DFT results

DFT-PBEsol predicts that Pb substituting for Ge in hexagonal-diamond Ge (P63/mmc) (1 in 48) has a substitution energy of 0.9 eV.
DFT-PBEsol predicts that substitutional B on the Si site (site 1 of 2) in two-layer pseudowollastonite (calcium metasilicate) (1 in 6) has a substitution energy of 3.2 eV.
PET-OMat-S (machine-learned potential) gives substitutional Nb on the Hf site in Hf$_2$MnPd$_9$ (P4/mmm, no. 123) (1 in 4) a substitution energy of 1.8 eV.
hybrid DFT (HSE06) gives substitutional As on the W site in hexagonal tungsten disilicide (P6$_2$22, no. 180) (1 in 9) a substitution energy of 4.8 eV.
DFT (r2SCAN) gives Ba substituting for Sr (4-fold site) in Sr5Ag3 (Fmmm) (1 in 20) a substitution energy of 0.1 eV.
r²SCAN+rVV10 predicts that substitutional In on the Al site in Mg$_3$GaAlN$_4$ (Cc, no. 9) (1 in 4) has a substitution energy of 3.8 eV.
rev-vdW-DF2 gives substitutional Ga on the Al site (4-fold site) in Ba$_5$InAl$_5$ (P-6m2, no. 187) (1 in 15) (remark: doubtful: it includes the strain energy of another functional's geometry) a substitution energy of -0.2 eV.
DFT-PBEsol predicts that substitutional Ag on the Pt site in Hf$_6$PtSn (Pm-3, no. 200) (1 in 4) has a substitution energy of 2.0 eV.
mBEEF predicts that substitutional Fe on the Mn site in Mn$_3$Co (P6$_3$/mmc, no. 194) (1 in 18) (remark: doubtful: it includes the strain energy of another functional's geometry) has a substitution energy of -0.1 eV.
MACE-MPA-0 (machine-learned potential) predicts that substitutional Pd on the Fe site in D019 Fe$_3$Ga (1 in 18) has a substitution energy of -0.2 eV.
SevenNet-0+D3(BJ) (machine-learned potential) predicts that substitutional N on the O site in AuO (I4$_1$/a, no. 88) (1 in 16) has a substitution energy of 2.4 eV.
HSE06+D3(BJ) predicts that substitutional Pb on the vanadium site (4-fold site) in beta-vanadium pentoxide (1 in 8) (remark: doubtful: it includes the strain energy of another functional's geometry) has a substitution energy of 7.7 eV.